Q: What does PBEsol+DMFT give for Nb2SiC (P6_3/mmc)?
A: The max. long-lived d moment (PM state) is 0.079 Bohr magnetons, the largest instantaneous d-shell moment m_inst is 1.688 Bohr magnetons and the quasiparticle mass renormalization is 1.058.

Q: What does HISS give for TaTiSi (I4/mmm)?
A: The cell volume per atom is 15.4 Å^3/atom.

Task: estimate the r2SCAN result for Au3AlGa2Se6 (C2/m) (remark: doubtful).
Answer: hole eff. mass (directional harmonic avg.) 0.484 m_e

Task: estimate the PBEsol result for Rb2FeRuO6 (R3m).
Answer: ν_VRH 0.269, longitudinal sound velocity v_l (polycrystalline) 4.824 km/s, polycrystalline transverse sound velocity 2.710 km/s and Debye temperature from elastic constants 369.7 K